Computed values

At the G0W0@ωB97X-D3(BJ)//ωB97X-D3(BJ) level, gaseous YCp2Br (name: bromobis(cyclopentadienyl)yttrium) (remark: not checked against measurements) shows a binding energy of occupied level 1 (counted from the highest, with levels of like energy grouped) of 8.5 eV, a binding energy of occupied level 2 (counted from the highest, with levels of like energy grouped) of 9.0 eV, a binding energy of occupied level 3 (counted from the highest, with levels of like energy grouped) of 9.3 eV, a binding energy of occupied level 4 (counted from the highest, with levels of like energy grouped) of 9.7 eV, a binding energy of occupied level 5 (counted from the highest, with levels of like energy grouped) of 9.9 eV and a binding energy of occupied level 6 (counted from the highest, with levels of like energy grouped) of 10.2 eV.
At the G0W0@ωB97X-D3(BJ)//ωB97X-D3(BJ) level, gaseous OsS (name: osmium monosulfide) (remark: not checked against measurements) shows a binding energy of occupied level 1 (counted from the highest, with levels of like energy grouped) of 8.0 eV, a binding energy of occupied level 2 (counted from the highest, with levels of like energy grouped) of 8.7 eV, a binding energy of occupied level 3 (counted from the highest, with levels of like energy grouped) of 9.9 eV, a binding energy of occupied level 4 (counted from the highest, with levels of like energy grouped) of 10.2 eV, a binding energy of occupied level 5 (counted from the highest, with levels of like energy grouped) of 11.2 eV and a binding energy of occupied level 6 (counted from the highest, with levels of like energy grouped) of 11.7 eV.
At the G0W0@ωB97X-D3(BJ)//ωB97X-D3(BJ) level, gaseous SnH2(AsH3) (name: (arsine)dihydridotin) shows a binding energy of occupied level 1 (counted from the highest, with levels of like energy grouped) of 8.0 eV.
At the G0W0@ωB97X-D3(BJ)//ωB97X-D3(BJ) level, gaseous ScBr2(NH2) (name: amidodibromoscandium) (remark: not checked against measurements) shows a binding energy of occupied level 1 (counted from the highest, with levels of like energy grouped) of 10.5 eV, a binding energy of occupied level 2 (counted from the highest, with levels of like energy grouped) of 10.6 eV, a binding energy of occupied level 3 (counted from the highest, with levels of like energy grouped) of 10.9 eV, a binding energy of occupied level 4 (counted from the highest, with levels of like energy grouped) of 11.4 eV, a binding energy of occupied level 5 (counted from the highest, with levels of like energy grouped) of 11.9 eV and a binding energy of occupied level 6 (counted from the highest, with levels of like energy grouped) of 13.5 eV.
At the G0W0@ωB97X-D3(BJ)//ωB97X-D3(BJ) level, gaseous ZrCp2Me2 (name: bis(cyclopentadienyl)dimethylzirconium) (remark: not checked against measurements) shows a binding energy of occupied level 1 (counted from the highest, with levels of like energy grouped) of 8.7 eV, a binding energy of occupied level 2 (counted from the highest, with levels of like energy grouped) of 9.0 eV, a binding energy of occupied level 3 (counted from the highest, with levels of like energy grouped) of 9.1 eV, a binding energy of occupied level 4 (counted from the highest, with levels of like energy grouped) of 9.4 eV, a binding energy of occupied level 5 (counted from the highest, with levels of like energy grouped) of 12.7 eV and a binding energy of occupied level 6 (counted from the highest, with levels of like energy grouped) of 13.0 eV.
At the G0W0@ωB97X-D3(BJ)//ωB97X-D3(BJ) level, gaseous Y(OEt)3 (name: triethoxoyttrium) (remark: not checked against measurements) shows a binding energy of occupied level 1 (counted from the highest, with levels of like energy grouped) of 9.6 eV, a binding energy of occupied level 2 (counted from the highest, with levels of like energy grouped) of 9.9 eV, a binding energy of occupied level 3 (counted from the highest, with levels of like energy grouped) of 13.0 eV, a binding energy of occupied level 4 (counted from the highest, with levels of like energy grouped) of 13.2 eV, a binding energy of occupied level 5 (counted from the highest, with levels of like energy grouped) of 13.7 eV and a binding energy of occupied level 6 (counted from the highest, with levels of like energy grouped) of 13.9 eV.
At the G0W0@ωB97X-D3(BJ)//ωB97X-D3(BJ) level, gaseous Re(OH)4 (name: tetrahydroxorhenium) (remark: not checked against measurements) shows a binding energy of occupied level 1 (counted from the highest, with levels of like energy grouped) of 8.4 eV, a binding energy of occupied level 2 (counted from the highest, with levels of like energy grouped) of 8.7 eV, a binding energy of occupied level 3 (counted from the highest, with levels of like energy grouped) of 9.0 eV, a binding energy of occupied level 4 (counted from the highest, with levels of like energy grouped) of 11.7 eV, a binding energy of occupied level 5 (counted from the highest, with levels of like energy grouped) of 12.3 eV and a binding energy of occupied level 6 (counted from the highest, with levels of like energy grouped) of 12.5 eV.
At the G0W0@ωB97X-D3(BJ)//ωB97X-D3(BJ) level, gaseous Zn(NHtBu) (name: (tert-butylamido)zinc) (remark: not checked against measurements) shows a binding energy of occupied level 1 (counted from the highest, with levels of like energy grouped) of 7.6 eV, a binding energy of occupied level 2 (counted from the highest, with levels of like energy grouped) of 8.1 eV, a binding energy of occupied level 3 (counted from the highest, with levels of like energy grouped) of 8.5 eV, a binding energy of occupied level 4 (counted from the highest, with levels of like energy grouped) of 11.0 eV, a binding energy of occupied level 5 (counted from the highest, with levels of like energy grouped) of 11.3 eV and a binding energy of occupied level 6 (counted from the highest, with levels of like energy grouped) of 11.9 eV.